RPBE gives a Si dangling bond back-bonded to three Si atoms near the SiO2/Si(001) interface (0.7 Å into the Si from interface 2, total charge 0, reaction: Si-H → bare Si + H on a nearby anion) (remark: one path at one site in one model; the end is hardly a minimum; the same calculation in HSE06 missed its lab check) a reverse barrier of 0.00 eV and a reaction energy (final less initial state) of 2.17 eV. rev-vdW-DF2//r2SCAN+rVV10 gives the etch step (*Ge)SiCl3 + Cl(g) → *Ge• + SiCl4(g) (Cl• breaking the last Si-Ge back bond, from the Si side; once the site has reacted with 2 Cl2; Ge in place of three of the site's Si neighbours) on Si(100)-(2×1) surface with every surface dimer terminated by one Cl per atom (1.18 nm² cell) (remark: r2SCAN+rVV10 missed its lab check on barriers; a lower path may exist; includes the strain of a crowded layer; other bonds change too; semilocal DFT tends to lower or remove radicals' barriers) a reverse barrier (from the adsorbed products) of 4.38 eV. HISS predicts that an N dangling bond (backed by two Si) near the interface of Si3N4 on the polar faces of GaN (5.5 Å into the amorphous Si3N4 from interface 1, the Ga face, (0001), of GaN against Si3N4, total charge 0, reaction: N• + H2 → N-H + H) (remark: one path at one site in one model; an end point may not be fully relaxed; more than one step, with one saddle converged; the path dips below its end; not checked against measurements) has a reverse barrier of 1.16 eV. rev-vdW-DF2//r2SCAN+rVV10 predicts that the reaction Ge2H6(g) → GeH3* + GeH3* (dissociative adsorption; GeH3 goes to the Ge atom and GeH3 to the Si atom) at two neighbouring rebonded atoms at a step's foot (bare Si and bare Ge) on otherwise H-covered Si(001)-2×1 with rebonded SB steps (4.73 nm² cell) (remark: r2SCAN+rVV10 missed its lab check on barriers; other bonds change too; the product isn't quite the equation's) has a reverse barrier of 1.03 eV.